{"compound": "Al2PAs", "space_group": "P3m1", "system": "+3% uniaxial strain along [0001]", "method": "LDA", "mean transverse strain [%]": -0.602}
{"compound": "D022 Al₃Ta", "space_group": "I4/mmm", "system": "-1% strain applied along the [001] axis", "method": "PBE", "mean transverse strain [%]": 0.168}
{"compound": "trigonal Cd₂AsCl", "space_group": "P3m1", "system": "-2% strain applied along the [0001] axis", "method": "PBEsol", "mean transverse strain [%]": 0.361}
{"compound": "trigonal AlGaN₂", "space_group": "P3m1", "system": "-1.5% strain applied along the [0001] axis", "method": "PBE", "mean transverse strain [%]": 0.294}
{"compound": "tetragonal SnPbO₂", "space_group": "P4mm", "system": "-2% strain applied along the [001] axis", "method": "PBE+D3(BJ)", "mean transverse strain [%]": 0.250}
{"compound": "tetragonal ZrHfO₄", "space_group": "P-4m2", "system": "+1.6% strain applied along the [001] axis", "method": "PBEsol", "mean transverse strain [%]": -0.170}
{"compound": "tetragonal Nb₂KRbO₆", "space_group": "P4/mmm", "system": "-1.6% strain applied along the [001] axis", "method": "r2SCAN", "mean transverse strain [%]": 0.280}
{"compound": "tetragonal NbTiN₂", "space_group": "P4/mmm", "system": "+1% strain applied along the [110] axis", "method": "PBE", "mean transverse strain [%]": -0.150}